Computed values

[r2SCAN meta-GGA] NbSSe, nanosheet (remark: doubtful): vacuum work function = 6.01 eV
[MACE-MPA-0 (machine-learned potential)] full-Heusler MnCu2In: Voigt–Reuss–Hill shear modulus = 37.02 GPa, VRH Young's modulus = 99.91 GPa, elastic modulus C11 = 127.8 GPa, elastic modulus C12 = 101.8 GPa, elastic modulus C44 = 72.07 GPa, ν_VRH = 0.349